Q: What does HSE06 give for LiTbSe2 [R-3m] (remark: 4f levels left out)?
A: The calculated band gap is 2.30 eV.

Q: What does HSE06 give for CuHg2BSe4 [I-4]?
A: The calculated least direct gap is 0.76 eV, the calculated band gap with spin-orbit coupling is 0.67 eV, the density is 7.30 g/cm³ and the energy above competing phases is 25 meV/atom.

Task: estimate the HSE06 with spin-orbit coupling where it matters, at 300 K result for Ag2CdGeS4 [Pc].
Answer: density-of-states mass of the holes in HSE06 1.94 mₑ

Q: What does r²SCAN give for KNd2NbO6 [P21/c]?
A: The energy of formation is -3.17 eV/atom.

Task: estimate the r²SCAN result for the Ni5Zn2Si (110) surface [Cmmm] (no spin).
Answer: work function 4.50 eV

Task: estimate the r²SCAN+rVV10 result for the NiOsSb6 (100) surface [C2/m] (no spin).
Answer: surface energy 1.05 J/m2

Q: What does r²SCAN+rVV10 give for CoHg8As7P8 [P1]?
A: The bulk modulus is 34 GPa.

Q: What does NEVPT2 give for zincblende magnesium selenide?
A: The energy of Co²⁺'s ⁴T1(F) band is 0.722 eV and the energy of Co²⁺'s ⁴T1(P) band is 2.30 eV.

Task: estimate the HSE06 result for SmNbN2 [Pnma] (remark: 4f levels left out).
Answer: calculated band gap 0.00 eV

Q: What does r²SCAN+rVV10 give for VZn6 [R-3]?
A: The energy of formation is 0.03 eV/atom.

Task: estimate the r²SCAN result for ullmannite-type IrSbSe.
Answer: density 10.80 g/cm³, energy above competing phases -118 meV/atom and cohesive energy 4.60 eV/atom
In experiments on it, the density is 11.04 g/cm³ (pyrite type, 298 K, ordered, X-ray density).

Task: estimate the r²SCAN result for potassium metaarsenate [P212121].
Answer: net moment 0.00 μB/atom

Q: What does the study of adsorption in HSE06+D4 (starting from r²SCAN+rVV10's structures) give for the (10-10) surface of KSnSb [P63mc]?
A: The adsorption energy of CO by HSE06+D4 is -0.24 eV.

Task: estimate the r²SCAN result for InRuO4 [P2/c].
Answer: mean surface energy of the equilibrium shape 1.184 J/m², share of the equilibrium shape on its main form of face 36 %, flatness of the equilibrium shape 1.01, elongation of the equilibrium shape 1.39, sphericity of the equilibrium shape 0.91 and formation energy of a 5 nm particle -1.261 eV per atom

Task: estimate the PBEsol result for the Ti6AlSb (111) surface [Pm-3].
Answer: surface energy 1.89 J/m2

Task: estimate the r²SCAN result for Ba2MnTiO6 [R-3m].
Answer: volume 13.0 Å³/atom